First-principles data

Q: What does r2SCAN give for interfacial Co in the Cu(111)/Al₂O₃(0001) coincidence interface (alpha polymorph of Al₂O₃, Al-terminated) (most energetically favourable site, 1 impurity atom per 0.72 nm², cell matching 13:4, misorientation 13.9°, strain on Al₂O₃ -4.2%/-4.2%) (remark: an idealized interface, with no sites tried inside the Al2O3)?
A: The distance from the Co solute to the nearest O atom is 2.00 Å, the distance from the Co solute to the nearest Cu atom is 2.28 Å, the distance from the Co solute to the nearest Al atom is 2.63 Å, the atoms-in-molecules (AIM) charge of the Co solute atom is 0.54 e, the Hirshfeld magnetic moment of the cobalt solute is 1.84 Bohr magnetons and the atomic volume of the Co solute (Voronoi) is 11.6 Å^3.